gas-phase dissociative electron attachment e⁻ + GaMe2(OSiMe3) → GaMe2⁻ + OSiMe3 by r²SCAN-D4//ωB97X-D3(BJ) (remark: not checked against measurements) => reaction threshold energy from thermochemistry at 0 K 3.76 eV
interfacial Si dangling bond (O₂Si back-bonds) at the Si(110)/SiO2 interface, at a depth of 1.4 Å in amorphous SiO2 from interface 1 by TASK (remark: one site in one model; one charge is only metastable; the same calculation in HSE06 missed its lab check) => 0/-1 trap level above the silicon valence band edge 1.44 eV
bare copper(111), reaction SiMe2(NMe2)2 → C6H17N2Si* + H* (by C-H scission; SiMe2(NMe2)2 = bis(dimethylamino)dimethylsilane), surface cell area 0.88 nm² by rev-vdW-DF2//r²SCAN+rVV10 (remark: not checked against measurements) => ΔE_rxn (separated reactants → adsorbed products, surface annealed) -0.07 eV
Si(110) surface covered with adsorbed chlorine, reaction GeH4(g) + Cl* → H* + GeH3Cl(g) (exchange with a surface group; the two bonds swap partners) at a surface Si atom, 1.25 nm² supercell by transition-state theory on RPBE//r²SCAN+rVV10 (remark: not checked against measurements; includes the strain of a crowded layer) => log10 of the gas-surface reaction rate in s⁻¹ per free site at a reactant gas pressure of 1 Torr and 400 °C -20.4, log10 of the gas-surface reaction rate in s⁻¹ per free site at a reactant gas pressure of 1 Torr and 600 °C -15.1, log10 of the gas-surface reaction rate in s⁻¹ per free site at a reactant gas pressure of 1 Torr and 800 °C -11.7, log10 of the gas-surface reaction rate in s⁻¹ per free site at a reactant gas pressure of 1 Torr and 1000 °C -9.4
alpha-quartz SiO2 (P3_221), N_{O}–P_{Si} center, charge 0, atom: O with 1 P at 1.58 Å and 1 Si at 1.65 Å, 1.6 Å from the defect by PBEsol ΔSCF on r²SCAN geometries (remark: such values missed their lab check) => O 1s XPS chemical shift relative to the defect-free host 0.62 eV
diamond(111), with one H on each top C atom, recoil ejection of CH from the surface, kick along the outward normal to the group CH as a whole, which has 3 C-C bonds to the surface and whose C lies 1.10 Å below the highest atom, 0.88 nm² cell at 0 K, one trajectory after a recoil of 15.74 eV by r²SCAN molecular dynamics => largest force drawing CH back toward the surface 12.69 eV/Å, CH displacement along the outward normal at peak force 0.710 Å, polar ejection angle θ of CH at the moment of escape 3 °, in-plane COM kinetic energy of the outgoing CH as it escapes the surface 0.00 eV, internal kinetic energy E_kin,int of CH on clearing the surface 0.04 eV, slab kinetic energy as CH clears the surface 2.39 eV
aqueous conversion of [TaO(OH)4(H2O)]⁻ (distorted octahedral, singlet) to [Ta(OH)6]⁻ (octahedral, singlet), equation balanced using liquid H2O by LC-ωPBE-D3(BJ)/SMD//B3LYP-D4 with no outer waters (remark: not checked against measurements) => standard-state Gibbs free energy change (25 °C) -3.8 kJ/mol
4H-SiC(0001) with a monolayer of H (one on each outermost Si atom), etch step (*C)3SiH + HF(g) → (*C)2SiHF + *CH (HF breaking the Si-C back bond), cell area 0.98 nm² by r²SCAN+rVV10 (remark: this method missed its lab check on barriers; on the hexagonally stacked one of this polytype's two terraces) => activation energy from the adsorbed state 2.25 eV, E(TS) − E(separated reactants) 2.15 eV, reverse barrier height 1.65 eV
gas-phase dissociation SnH2Me⁻ → SnHMe⁻ + H by ωB97M-V//ωB97X-D3(BJ) (remark: not checked against measurements) => dissociation energy at 0 K 2.80 eV
reaction Mo((CH3)3CN)2(N(CH3)2)* → Mo((CH3)3CN)2* + N(CH3)2* on Mo(111) by optB88-vdW//rev-vdW-DF2 (remark: the same calculation in rev-vdW-DF2 missed its lab check) => activation barrier relative to the adsorbed reactant 0.13 eV
a-HfO2 with a surface OH coverage of 6.7 per nm², reaction O-[C4H12NSi]* + HfCl4 → O-HfCl3* + [C4H12NSi]Cl at a full inhibitor layer of bis(dimethylamino)dimethylsilane (bound by SiMe2(NMe2)2 + H* → SiC4H12N* + C2H7N; 1.7 per nm²), less one molecule per cell,, 10 Pa gas pressure, 1.19 nm² cell by transition-state theory on ωB97M-V//r²SCAN+rVV10 (remark: not checked against measurements; from a constrained structure, not a true saddle; one patch of a glass that a learned potential made; other bonds change too; with estimated vibrations) => log10(r_net / s⁻¹) per site at 150 °C, competing reactions neglected -10.1, log10(r_net / s⁻¹) per site at 250 °C, competing reactions neglected -5.6, log10(r_net / s⁻¹) per site at 350 °C, competing reactions neglected -2.6
Ni ad-cluster of 6 atoms on Ru(0001), energetically best mounded or standing shape by r²SCAN+rVV10 => minimum intra-cluster Ni-Ni bond length 2.25 Å, shortest adsorbate–Ru(surface) distance 2.39 Å, net Bader charge of the cluster 0.18 e, m_s of the cluster (Hirshfeld, net) 4.9 μ_B, cluster adhesion energy referenced to the unrelaxed gas-phase cluster in its supported shape (positive means bound) 12.71 eV
an O vacancy holding two H in amorphous InGaZnO4 of low density (5.24 g/cm³), mean over sites by DFT-r2SCAN (remark: a learned potential made the glass; not checked against measurements) => insertion energy per H into the vacancy from H2 gas, empty charge state 0, filled charge state 0, E_F = CBM (negative means favourable) 0.03 eV, insertion energy per H into the vacancy from H2 gas, empty charge state +2, filled charge state 0, E_F = CBM (negative means favourable) -0.02 eV
the gas-phase protolysis Ir(acac)(cod) + CH3OH → Ir(CH3O)(cod) + Hacac, Hacac: acetylacetone (enol), acac: acetylacetonate, cod: 1,5-cyclooctadiene by collision-limit rate theory on PBE0-D3(BJ)//ωB97X-D3(BJ) (remark: the same calculation in ωB97M-V missed its lab check on rates; no saddle was found, and the real rate may be far lower) => log10 of the upper-bound bimolecular rate constant in cm³/(molecule·s) at 100 °C (high-pressure limit) -27.6, log10 of the upper-bound bimolecular rate constant in cm³/(molecule·s) at 200 °C (high-pressure limit) -23.3, log10 of the upper-bound bimolecular rate constant in cm³/(molecule·s) at 300 °C (high-pressure limit) -20.6, log10 of the upper-bound bimolecular rate constant in cm³/(molecule·s) at 400 °C (high-pressure limit) -18.6
free-standing (111) slab of monoclinic (P21/c) ZrO2 with 5 cation layers, double-sided H2O adsorption, 5 per side per 49 Å² cell by one-shot HSE06 on r²SCAN+rVV10 orbitals and geometries (remark: not checked against measurements; some molecules are loosely bound and turn easily; sensitive to the arrangement of H; the k-mesh can miss a band edge) => ionisation energy I (mean of top and bottom faces) 6.25 eV, E_ea averaged over the two sides 0.78 eV, calculated E_g (counting any surface states) 5.48 eV
the product complex of the gas-phase protolysis InCl3 + HI → InCl2I + HCl, singlet by PBE0-D3(BJ)//ωB97X-D3(BJ) (remark: not checked against measurements) => H − H(separated reactants) at 298 K -62.7 kJ/mol